Simulation summary

* SiO2(101) (α-cristobalite, 4.9 single silanols/nm²), band of the bend of OH bonded to Si (the lower in wavenumber of 2 such; one mode per cell) at the reacting site after the step O-H* + SiMe3(NEt2) → O-SiMe2(NEt2)* + CH4, A_cell = 1.6 nm²: r2SCAN+rVV10 (remark: not checked against measurements; the product may have lower forms) absolute IR intensity A per cell (E-field perpendicular to the surface) 23 km/mol